DD-r²SCANH gives substitutional lutetium on the indium site in indium niobium oxide (InNbO4) in C2/m (substituted fraction x = 1/6) a calculated widest gap near the Fermi level of 6.042 eV and a calculated gap between filled and empty levels of 6.042 eV.

rVV10 gives ordered Ga0.875Al0.125Se in P3m1 a calculated widest gap near the Fermi level of 0.463 eV and a calculated gap between filled and empty levels of 0.463 eV.

DFT-PBEsol predicts that substitutional germanium on the tungsten site (5-fold site) in alpha-La2W2O9 (substituted fraction x = 1/4) (remark: doubtful: the cell isn't fully relaxed) has a calculated widest gap near the Fermi level of 2.697 eV and a calculated gap between filled and empty levels of 0.194 eV.

r²SCAN+D4 gives Hg substituting for Ga (site 2 of 2) in Ga6N3P2As in C222 (16.7% Hg) (remark: doubtful: the cells may be in different spin or electronic states, so their differences needn't come from the stated change) a calculated widest gap near the Fermi level of 0.563 eV.